Computed values

We ran rev-vdW-DF2 with spin-orbit coupling on monolayer MgBr₂ on monolayer SnSe₂ in antiparallel AbC AcB stacking (stacking listed bottom to top, anions in uppercase, layers strained to a common in-plane lattice constant) (remark: not checked against measurements) and found that its valence band maximum relative to the vacuum above (at Γ) is -5.940 eV, its share of the valence band maximum on layer 1 from the bottom is 100 %, its share of the valence band maximum on layer 2 from the bottom is 0.00 %, its conduction band minimum relative to the vacuum above (at M) is -5.277 eV, its share of the conduction band minimum on layer 1 from the bottom is 98 % and its share of the conduction band minimum on layer 2 from the bottom is 2 %. When the aqueous cleavage of the Si-H bond of SiH2(CH3)-H (a cluster model of hydrogen-rich SiC or SiCO) by F⁻ (3 additional explicit H₂O, etchant at 1 mol L⁻¹, associative reaction path) is calculated with ωB97M-V/C-PCM//B3LYP-D4 (remark: this method missed its lab check), the Gibbs energy of the reactant complex relative to the separated reactants (25 °C) is 36.9 kJ/mol, the Gibbs energy of the first transition state relative to the separated reactants (Si-F forms, 25 °C) is 70.4 kJ/mol, the Gibbs energy of the intermediate relative to the separated reactants (adduct, 25 °C) is 60.5 kJ/mol, the Gibbs energy of the second transition state relative to the separated reactants (Si-H breaks and H transfer, 25 °C) is 105.8 kJ/mol and the Gibbs energy of the product complex relative to the separated reactants (25 °C) is -24.0 kJ/mol. When a Si atom (in Br3Si; bonded to 3 Br, and to Ti of the surface) of reacted SiBr4 (split into Br3Si (on Ti) and Br (on Ti)) on bare TiN(100) (coverage 0.86 per nm²) is calculated with r2SCAN+rVV10 (remark: other products may be lower), the shortest bond length Si-Br is 2.24 Å, the longest bond length Si-Br is 2.41 Å, the bond length Si-Ti (to the surface) is 2.68 Å and the height above the adsorbate-free surface's top heavy atom is 2.5 Å. We ran DD-PBE0 on HSE06 geometries on C on O's site next to Sr on Zr's site in monoclinic ZrO2 (P21/c) (charge +1, spin 1/2, on the O site with 3 Zr at a mean 2.09 Å, about C1 symmetry, nucleus: Zr with 6 O at 2.00 to 2.30 Å and 1 C at 2.43 Å, 2.43 Å from the atom with the most spin) (remark: this charge is never the stable one; the isotropic part lacks core polarization) and found that its axial ⁹¹Zr hyperfine coupling b (A∥ = a + 2b) is -5.67 MHz. We ran PW6B95-D3(BJ)//ωB97X-D3(BJ) on the gas-phase protolysis Ni(CH2CHCH2)2 + CH3C(O)OH → Ni(CH2CHCH2)(CH3C(O)O) + CH3CHCH2 (remark: the same calculation in ωB97M-V missed its lab check on activation energies) and found that its activation enthalpy at 298 K (from separated reactants, singlet path) is 43.7 kJ/mol. We ran rev-vdW-DF2 on O₃ on (111)-oriented rhodium with a preadsorbed MeCp density of 1.9 × 10¹⁴ cm⁻² (surface cell area 1.57 nm²) (remark: this method missed its lab check on clean surfaces; an adsorbed state may be short-lived; it may split as it lands) and found that its adsorption energy (negative if bound) is -2.94 eV. We ran HSE06 ΔSCF on r2SCAN+rVV10 geometries on a C atom (in C6H18N3Ta; bonded to 3 H and N; one of 6 alike) of the adsorbed product of the step O-H* + O-Ta(NMe2)4* → (O)2Ta(NMe2)3* + HNMe2 (earlier: Ta(NMe2)5 binds at O-H and loses NMe2 as HNMe2) on amorphous SiO₂ with a surface OH density of 4.1 nm⁻² (0.69 nm⁻² coverage) (remark: its lab check passed, but had no case like this; one small patch, and a learned potential made the glass; the surface is metastable, as it has a lower form; the product may have lower forms) and found that its core-level C 1s binding energy (from the vacuum level of the adsorbate-free surface, calibrated to one measured line) is 290.95 eV. We ran r²SCAN on an In atom (with a share of the trapped electrons; neighbours O at 2.23, 2.23, 2.25 and 2.41 Å; nearest metal In at 2.98 Å; 1.84 Å from the defect) at an O vacancy holding one H (charge -1; as H on metal; the missing O was bonded to 3 In; nearest metals In at 1.7 Å, In at 1.8 Å, In at 2.2 Å, Zn at 3.1 Å and In at 3.2 Å) in amorphous InGaZnO₄ (remark: a learned potential made the glass; it may ionize in a larger cell; metals trap two of the electrons, and in HSE06 such forms are almost never as stable as charge +1) and found that its gain of s electrons in the atom's sphere (relative to the same atom without the defect) is 0.19. We ran PBEsol on rescaled r2SCAN geometries on Ar bound to a monovacancy in W (Im-3m) (remark: not checked against measurements; the small cell strains the interstitial, raising its energy) and found that its log10 of the vacancies per host atom needed to trap half of the Ar (100 °C) is -121.5, its log10 of the vacancies per host atom needed to trap half of the Ar (400 °C) is -67.6 and its log10 of the vacancies per host atom needed to trap half of the Ar (800 °C) is -42.6. When Ca/Ge co-substituted GaN in the layered hexagonal phase, kept flat, with cation-site fractions of 4.17% and 4.17%, respectively (relaxed lattice parameters and positions (zero stress), one Ga₄₄Ca₂Ge₂N₄₈ SQS, no configurational averaging) is calculated with HSE06 on r2SCAN+rVV10 geometries (remark: this method missed its lab check), the calculated band gap (counting any defect levels) is 2.55 eV. We ran PBEsol ΔSCF on r2SCAN+rVV10 geometries on a C atom (bonded to 3 H and Si; one of 3 alike) of intact adsorbed SiMe3(NMe2) on clean Ru(0001) (0.99 nm⁻² coverage) (remark: not checked against measurements; the hole is probably overscreened in this small cell; a charge-transfer final state, so the main line may lie higher) and found that its core-level C 1s binding-energy shift (relative to C bonded to 3 H and Si in gaseous SiMe3(NMe2), after adding the adsorbate-free surface's work function) is 0.42 eV. We ran collision theory for hard spheres 5 Å across on the ligand-exchange pathway from WH(CH₃)₅ + BH₃ to WH₂(CH₃)₄ + BH₂CH₃ in the gas phase (remark: not checked against measurements; no saddle was found, and the real rate may be far lower) and found that its log10 of an upper bound on the rate constant in cm³ molecule⁻¹ s⁻¹ (100 °C, high-pressure limit) is -9.2, its log10 of an upper bound on the rate constant in cm³ molecule⁻¹ s⁻¹ (200 °C, high-pressure limit) is -9.2, its log10 of an upper bound on the rate constant in cm³ molecule⁻¹ s⁻¹ (300 °C, high-pressure limit) is -9.1 and its log10 of an upper bound on the rate constant in cm³ molecule⁻¹ s⁻¹ (400 °C, high-pressure limit) is -9.1.